Compound	Symmetry	System	Functional	Remark	Result
OH-terminated amorphous HfO2 (6.7 OH nm⁻²)	-	reaction O-H* + HfCl4 → O-HfCl3* + HCl at a full inhibitor layer of trimethoxy(propyl)silane (bound by Si(nPr)(OMe)3 + H* → SiC5H13O2* + CH4O; 2.5 per nm²), 1.19 nm² slab cell, gas phase at 10 Pa	transition-state theory on ωB97M-V//r2SCAN+rVV10	not checked against measurements; from a constrained structure, not a true saddle; one patch of a glass that a learned potential made; the true top may be higher; with estimated vibrations	log10(k/s⁻¹) from the adsorbed state at 250 °C -2.6
gas-phase ion-pair formation e⁻ + TiCp(NH2)3 → TiCp(NH2)2⁺ + NH2⁻ + e⁻	-	-	ωB97M-V//ωB97X-D3(BJ)	not checked against measurements	Eth (thermochemical, 0 K) 8.70 eV
gaseous Ta(CH2Ph)Cl4	-	name: (benzyl)tetrachlorotantalum	ωB97M-V//ωB97X-D3(BJ)	not checked against measurements	vertical ionization energy 8.89 eV; IE_ad 8.23 eV; vertical electron affinity 2.07 eV; EA_adiab 2.37 eV; vertical electron detachment energy of the anion 2.59 eV
OH-terminated amorphous SiO2 (4.1 OH nm⁻²)	-	reaction O-[C3H9Si]* + CoCp2 → O-Co(C5H5)* + [C3H9Si]C5H5 (CoCp2 = bis(cyclopentadienyl)cobalt) at a full inhibitor layer of (dimethylamino)trimethylsilane (bound by SiMe3(NMe2) + H* → SiC3H9* + C2H7N; 2.8 per nm²), less one molecule per cell,, 1.45 nm² slab cell, gas phase at 10 Pa	transition-state theory on rev-vdW-DF2//r2SCAN+rVV10	not checked against measurements; a structure isn't fully relaxed; from a constrained structure, not a true saddle; one patch of a glass that a learned potential made; the slab has a lower form; with estimated vibrations	log10(k/s⁻¹) from the adsorbed state at 250 °C -20.0
β-Ga2O3:Nb (C2/m, [Nb] = 9.5×10²⁰ cm⁻³, on 2.5% of Ga sites)	-	periodically repeated neutral dopants, site with 6 O neighbors and point symmetry m, r2SCAN lattice constants of the pristine host, no SOC	LAK on r2SCAN geometries	the same calculation in HSE06 missed its lab check; dopant states pin the Fermi level, so the carrier count is an estimate	computed Eg(doped) − Eg(undoped), taken between host-like band edges 0.103 eV
diamond cubic Si	-	C_i-Sn_Si complex, charge +1, Cs symmetry, atom: the defect's C, with 3 Si as neighbours	r²SCAN	-	on-site force constant along the stiffest axis (all other atoms fixed) 35.8 eV/Å²; intermediate principal value of the onsite force-constant tensor Φii (all other atoms clamped) 20.9 eV/Å²; self-force constant along the softest principal axis with the rest of the lattice frozen 3.72 eV/Å²
amorphous InGaZnO4 with a low mass density of 5.53 g cm⁻³	-	In atom (bonded to 6 O at 2.14 to 2.29 Å), defect-free quenched configuration #6	HSE06 on r2SCAN geometries	such values missed their lab check, which had only other elements; a learned potential made the glass	¹¹⁵In NMR quadrupolar coupling parameter C_Q 178 MHz
TaN	No. 187	free-standing [0001] NW (diameter 0.87 nm), modeled as a periodic Ta8N8 cell of 16 atoms	r²SCAN	magnetic here, unlike the bulk, perhaps spuriously	average bond length change upon relaxation from the ideal cut -2.6 %; maximum internuclear distance across the wire 8.0 Å
Mo-for-Se substitution in a suspended 2H Janus MoSSe monolayer	-	-	r2SCAN+rVV10 with spin–orbit coupling	such values missed their lab check	trap level Et − Ev (+/0) 0.32 eV; trap depth Ec − Et (+/0) 1.28 eV; vacuum-referenced (+1/0) charge transition level -5.50 eV; trap level Et − Ev (0/−) 1.27 eV; trap depth Ec − Et (0/−) 0.33 eV; vacuum-referenced (0/-1) charge transition level -4.54 eV
MeSH adsorbed on bare α-Al2O3(0001)	-	not dissociated, surface concentration 0.73E14 cm-2	r2SCAN+rVV10	-	Bader net charge on the adsorbed molecule or its fragments 0.03 e; adsorbate-induced shift of the vacuum level -0.50 eV
SF6 adsorbed on amorphous Si3N4 with 4.3 NH2 and 4.3 NH per nm²	-	coverage 0.86 per nm², intact	r2SCAN+rVV10	one small patch, and a learned potential made the glass; the surface is metastable, as it has a lower form	Bader net charge on the adsorbed molecule or its fragments -0.03 e; adsorbate-induced shift of the vacuum level 0.05 eV
gas-phase abstraction Ir(EtCp)(chd) + H → Ir(cyclo[CH2CHCHCHCHCH])(EtCp) + H2	-	chd: 1,3-cyclohexadiene	PW6B95-D3(BJ)//ωB97X-D3(BJ)	the same calculation in ωB97M-V missed its lab check on transition metals' reaction enthalpies	H(products) − H(reactants) at 298 K -64.2 kJ mol⁻¹
Ru(0001), with a quarter layer of O in hcp hollows (2×2)	-	N atom (bonded to 2 C and Hf; one of 2 alike) of intact adsorbed Hf(NMe2)4, coverage 0.99 per nm²	RPBE ΔSCF on r2SCAN+rVV10 geometries	its lab check passed, but had no case like this	N 1s BE (vs. EF, one-point calibration to experiment) 397.63 eV
wurtzite-type AlN with magnesium substituted on 16.7% and titanium on 16.7% of the cation sites	-	(0001) film, biaxial strain ε = 0%, one Al32Mg8Ti8N48 quasirandom cell, no domain walls	r²SCAN	not checked against measurements	piezoelectric tensor component e33 1.82 C m⁻²; piezoelectric tensor component e31 -0.56 C m⁻²; piezoelectric tensor component e15 -0.21 C m⁻²; effective e31 of a clamped film -1.39 C m⁻²
the gas-phase ion-pair formation e⁻ + SiMe2Br2 → SiMeBr2⁺ + CH3⁻ + e⁻	-	-	r2SCAN-D4//ωB97X-D3(BJ)	not checked against measurements	Eth (thermochemical, 0 K) 10.93 eV
thermal ALD of Mo on Mo(110) from Mo(C6H6)2, then HCOOH	-	doses: 10 Pa for 2 s then 100 Pa for 10 s, with 5 s purges	a mean-field microkinetic model on r2SCAN+rVV10//rev-vdW-DF2 (worse than guessing on published processes)	this model missed its lab check; the model has no sink for the precursor's carbon, so any that stays limits growth; saturation is unsure, as dense layers rebuild the surface; no growth of Mo, with solid C favoured; that may be false, as this functional puts deposition too far uphill; a gap in growth may be false, as a full layer can jam in the model	net Mo atom uptake per ALD cycle at 300 °C 0.00 atoms/nm²
NO on S's site in free-standing monolayer 2H-MoS2	-	-	r2SCAN+rVV10 with spin–orbit coupling	the same atoms are lower as another defect; such values missed their lab check	trap level Et − Ev (+/0) -0.19 eV; trap depth Ec − Et (+/0) 1.92 eV; vacuum-referenced (+1/0) charge transition level -6.32 eV; trap level Et − Ev (0/−) 0.93 eV; trap depth Ec − Et (0/−) 0.79 eV; vacuum-referenced (0/-1) charge transition level -5.19 eV
amorphous In-Ga-Zn oxide (In:Ga:Zn = 10:1:1)	-	O atom (bonded to 4 In; 3.56 Å from the defect) at an O vacancy (charge +2; the missing O was bonded to 3 In; nearest metals In at 2.4 Å, In at 2.6 Å, In at 2.9 Å, In at 2.9 Å and Zn at 3.2 Å)	HSE06 on r2SCAN geometries	such values missed their lab check; a learned potential made the glass	C_Q (e²qQ/h) of ¹⁷O 1.90 MHz
wurtzite AlN	No. 186	Ga_Al, direction-averaged, at a neutral defect density of 1e20 cm^-3	PBEsol (partly with r2SCAN force constants) + T-matrix and Boltzmann transport	the same calculation in r2SCAN missed its lab check	lattice thermal conductivity at 300 K with a boundary scattering length of 20 nm 29.7 W/(m·K); lattice thermal conductivity at 300 K with a boundary scattering length of 100 nm 63.7 W/(m·K); lattice thermal conductivity at 300 K with a boundary scattering length of 1000 nm 109 W/(m·K)
dissociative electron ionisation of an isolated FeBr molecule (products: Fe, Br⁺, 2 e⁻)	-	-	ωB97M-V//ωB97X-D3(BJ)	not checked against measurements; includes a large, rough spin-orbit shift; a ground state's spin is unsure	Eth (thermochemical, 0 K) 14.37 eV
4H-SiC	No. 186	Ni_C, 4H polytype, quasi-cubic C site, charge q = 0, defect density 1 × 10²⁰ cm⁻³, orientation-averaged	PBEsol (partly with r2SCAN force constants) + T-matrix and Boltzmann transport	the same calculation in r2SCAN missed its lab check; from a small supercell, whose images affect the defect strongly	reduction in lattice thermal conductivity at 300 K 74 %; increase in thermal resistivity at 300 K 6.5 m K/kW
gas-phase reaction ZnMe(SiCl3) → ZnMe + SiCl3	-	-	PBE0-D3(BJ)	-	bond dissociation enthalpy (BDE) at 298 K 287.1 kJ mol⁻¹; entropy of reaction at 298 K and 1 bar 160 J/(mol K)
Ru segregant at the O-terminated Ir(111)/SiO2(0001) coincidence interface (SiO2 as α-quartz)	-	preferred site, area per solute 0.83 nm², surface cell ratio 13:4, relative rotation 13.9°, residual SiO2 strain -0.4% / -0.4%	r²SCAN	an idealized interface, with no sites tried inside the SiO2; the partner has distorted	shortest Ru-O distance from the solute 2.09 Å; shortest Ru-Ir distance from the solute 2.64 Å; Q_Bader(Ru solute) 0.72 e; Voronoi polyhedral volume of the Ru solute atom 13.5 Å³
WSi2	No. 139	C11b phase, (100) equibiaxial tensile strain, relaxed along the plane normal	r²SCAN	past the first instability in r2SCAN	effective elastic constant of the slowest sound wave at a biaxial strain of 10% 50.3 GPa
H_i in a-In-Ga-Zn-O (In:Ga:Zn = 1:2:1)	-	charge state -1, H bonded to Zn (1.61 Å) and In (1.92 Å), closest O 2.33 Å away from H	r²SCAN	a learned potential made the glass; this method's wavenumbers just missed their lab check	highest harmonic vibrational frequency of H 1679 cm-1; Bader atomic charge of H -0.45 e
Er-substituted anatase TiO2 with 2 Er on the Ti sublattice and 1 vacancy on the O sublattice per 8 f.u.	-	most favorable arrangement found, P1 symmetry, no external stress, a ≤ b in the ideal anatase frame	LDA	the same calculation in r2SCAN+rVV10 missed its lab check; the anatase cell is probably only metastable; the anatase cell is partly reconstructed	soft-mode frequency (E ∥ a) 445 cm-1; frequency of the soft mode polarized along b 125 cm-1; frequency of the c-polarised soft phonon 365 cm-1; fraction of the a-axis ionic permittivity due to the soft mode 0.10; b-axis soft-mode contribution normalized to the b-axis ionic dielectric constant 0.17; relative contribution of the soft mode to the lattice dielectric constant along c 0.18
amorphous oxide of In and Ga in the atomic ratio 1:2	-	O atom (bonded to 1 In and 2 Ga; 3.08 Å from the defect) at an O vacancy holding one H (charge -1; as H on metal; the missing O was bonded to 2 In and 2 Ga; nearest metals Ga at 1.9 Å, Ga at 2.4 Å, In at 2.5 Å, In at 2.6 Å and In at 2.7 Å)	r²SCAN	such values missed their lab check; a learned potential made the glass; metals trap two of the electrons, and in HSE06 such forms are almost never as stable as charge +1	C_Q (e²qQ/h) of ¹⁷O 4.21 MHz; ηQ 0.68
amorphous oxide of In and Ga in the atomic ratio 1:1	-	O atom (bonded to 2 In and 1 Ga; 3.17 Å from the defect) at an O vacancy holding one H (charge +1; as H on metal; the missing O was bonded to 1 In and 2 Ga; nearest metals Ga at 1.8 Å, In at 2.0 Å, Ga at 2.7 Å, Ga at 3.0 Å and In at 3.2 Å)	r²SCAN	not checked against measurements; a learned potential made the glass; without the cell's charged background, about 0.2 eV higher per unit of positive charge; with the core hole its sign may differ	ΔEB(O 1s, initial state) with respect to the pristine-film O average -0.33 eV; initial-state ΔBE(O 1s) vs. the same atom without the defect 0.08 eV
gas-phase negative ion formation via e⁻ + GeHFCl → GeHF + Cl⁻	-	-	CCSD(T)//ωB97X-D3(BJ)	not checked against measurements	Eth (thermochemical, 0 K) -1.02 eV
gallium and tantalum co-doped ZrO2, monoclinic P21/c polymorph, 6.25% and 6.25% of cation sites respectively	-	fully relaxed, single Zr28Ga2Ta2O64 SQS	r2SCAN+rVV10	-	mass per unit volume 6.105 g/cm^3; effective phonon frequency of the polar modes 344 cm-1
Cu	Fm-3m	Mg-S pair (Mg on Cu's site and S on Cu's site), 108-site supercell, 3.48 Å apart, on lattice sites 3.57 Å apart, sharing 4 host neighbours	r²SCAN	-	excess relaxation volume of the pair over the two separated defects combined 0.7 Å³; largest shift in position of any host atom 0.08 Å; q_Bader(Mg) 1.53 e; nearest Mg–Cu separation 2.57 Å; displacement of Mg from the ideal lattice site 0.03 Å; q_Bader(S) -0.75 e
Au2Be	No. 139	-	PBEsol + Boltzmann transport	the same calculation in r2SCAN missed its lab check	phonon-limited electrical resistivity along a at 673 K 16.1 uOhm cm; ρph along the c axis at 673 K 16.5 uOhm cm; phonon-limited electrical resistivity at 673 K, averaged over directions 16.2 uOhm cm